Computed values

| crystal | space group | method | remark | conduction-band effective mass [m_0] |
|---|---|---|---|---|
| triclinic ordered K$_{1.5}$Rb$_{0.5}$Sn$_{0.5}$Ge$_{0.5}$As$_{2}$ | #1 | vdW-DF2 | - | 0.13 |
| hexagonal NaAlNH | #186 | LDA | - | 0.33 |
| trigonal ZrSn$_{2}$SSe$_{5}$ | #156 | r2SCAN+rVV10 | - | 0.44 |
| trigonal Mg$_{3}$Zn$_{3}$S$_{5}$Se | #156 | LDA | - | 0.18 |
| triclinic AlPSSe$_{3}$ | #1 | PBEsol | - | 0.58 |
| tetragonal K$_{2}$AgNbO$_{4}$ | #82 | MVS | - | 0.66 |
| cubic Cs$_{2}$AuBr | #225 | PBEsol | - | 0.37 |
| monoclinic HgSb$_{2}$S$_{4}$ | #12 | WC | - | 0.41 |
| rhombohedral KNaLiP | #160 | LDA | doubtful: the gap is so narrow that the bands may be inverted | 0.10 |
| CsAuZnTe2 | Cmme | HSE06 | doubtful | 0.34 |
| orthorhombic AcLuSe$_{3}$ | #63 | r2SCAN | - | 0.48 |
| tetragonal HgInAlTe$_{4}$ | #82 | mTASK | doubtful | 0.19 |